DFT results

Calculations on the elementary step SiH3Cl* + * → SiH3* + Cl* on Mo5Si3(110) with Si termination with optB88-vdW//rev-vdW-DF2 (remark: not checked against measurements) yield a reaction energy with each species adsorbed separately of -0.94 eV.
With r2SCAN+rVV10, we obtain for the reaction O-H* + HfCl4 → O-HfCl3* + HCl at a full inhibitor layer of acetylacetone (enol) (bound by Hacac + OH* → C5H7O2* + H2O; 3.3 per nm²) on a-HfO2 slab with 6.7 surface OH per nm² (1.19 nm² periodic slab model) (remark: not checked against measurements; one patch of a glass that a learned potential made; the top may be a constrained point on the way into the layer) a ΔE‡ relative to the separated reactants of 0.00 eV and an inhibitor-induced shift in transition-state energy (inhibited minus uninhibited surface, each at its best site) of 1.65 eV.
With scalar-relativistic LDA, we obtain for the isolated neutral Se–Pd diatomic system (head-on impact, CM-frame energies, lowest electronic state obtained) (remark: not checked against measurements) a minimum internuclear distance at a collision energy of 1 eV of 1.709 angstrom, a minimum internuclear distance at a collision energy of 3 eV of 1.652 angstrom, a minimum internuclear distance at a collision energy of 10 eV of 1.522 angstrom, a minimum internuclear distance at a collision energy of 30 eV of 1.342 angstrom, a minimum internuclear distance at a collision energy of 100 eV of 1.108 angstrom and a minimum internuclear distance at a collision energy of 300 eV of 0.885 angstrom.
With r2SCAN-D4//ωB97X-D3(BJ), we obtain for dissociative electron capture by gaseous CuCl(NH2) to give Cu(NH2) + Cl⁻ (remark: not checked against measurements; the double hybrid and the other functionals disagree) a 0 K thermochemical threshold energy of 0.43 eV.
Calculations on LuZn3 (space group Pnma) (r2SCAN structure, axes b < a < c) with PBEsol yield an areal ballistic conductance for transport normal to the (111) plane of 0.508 ×10¹⁵ S/m².
With r²SCAN, we obtain for an extra Bi atom in organosilicate glass (SiCOH) with one methyl group to each Si (net charge +2, Fermi energy at midgap, cell average over ground-state sites) (remark: not checked against measurements; the glass is a bond-switching model) a solution energy relative to bulk Bi of 5.64 eV and a solution energy relative to an isolated Bi atom of 3.36 eV.
Calculations on Ga-doped polar orthorhombic Hf0.5Zr0.5O2 (Pca2₁) with Ga on 6.25% of cation sites and charge-compensating vacancies on 1.56% of O sites ((111) layer under equibiaxial strain of -1%, one Hf15Zr15Ga2O63 special quasi-random cell, domain-wall-free switching through Pbcm with oxygen displaced across the cation layers) with r2SCAN+rVV10 yield a V/N_cation at the transition state of 32.40 Å3 and a calculated energy band gap (at the transition state) of 3.8 eV.
Calculations on layered hexagonal AlN doped with 16.7 cat% Lu, held flat (epitaxially strained to the (0001) plane of the wurtzite phase at 0% biaxial strain, single Al40Lu8N48 SQS) with r2SCAN+rVV10 yield an ECN of Al of 3.4, a mean Al bond length of 1.835 angstrom, an ECN of Lu of 4.4, a mean Lu bond length of 2.112 angstrom, an ECN of N of 3.3 and a mean N bond length of 1.855 angstrom.
With r2SCAN+rVV10, we obtain for wurtzite AlN with Mg on 16.7% of the cation sites and Sn on 16.7% of the cation sites (stress-free, one quasi-random Al32Mg8Sn8N48 cell) a theoretical density of 4.053 g cm⁻³, an effective polar phonon frequency (⊥ c) of 599 cm^-1 and an ω_eff,∥ of the polar phonons (∥ c) of 549 cm^-1.
With ωB97M-V//ωB97X-D3(BJ), we obtain for the gas-phase dissociative electron attachment e⁻ + Si(CH2tBu)(OMe)3 → Si(OMe)3 + CH2tBu⁻ (remark: not checked against measurements) a 0 K thermochemical threshold energy of 4.01 eV.
Calculations on the reaction Al(C2H5)3* → Al(C2H5)2* + C2H5* on Al-terminated θ-CuAl2(001) precovered with 2.2 acac per nm² (1.83 nm² cell, acac: acetylacetonate) with rev-vdW-DF2 (remark: this method missed its lab check on clean surfaces' barriers; the surface itself rearranges; the layer rearranges into a higher form than its reference, and a lower one may exist; the layer has a lower arrangement that the search missed; only an estimate, as no saddle converged) yield an activation energy (Ea) relative to the adsorbed reactant state of 0.53 eV.
With HSE06, we obtain for near-interfacial O_i defect in an a-HfO2/a-SiO2 stack (1.8 Å into the amorphous HfO2 from interface 2, bonded to 4 Hf at charge +2, bonded to 2 Hf + 1 Si at charge -2) (remark: one site in one model; the defect moves or rebonds away from this site) a total spin magnetisation in charge state 0 of 0.00 μB, an O–Hf bond length, the shortest bond of the O atom, in charge state 0 of 2.092 angstrom and an intrinsic atomic orbital (IAO) partial charge of O in charge state 0 of -0.82 e.